DFT results

[r2SCAN+rVV10] substrate-free alpha-Ga₂O₃ film (R3̄c corundum) with (101̄0) orientation and 13 layers of cations, indexed with a = 5.0 Å, b = 5.0 Å, c = 13.4 Å, no adsorbates (remark: not checked against measurements): average bond length d_avg in cation layer 7 from the surface (mean of both sides of the slab) = 1.982 Å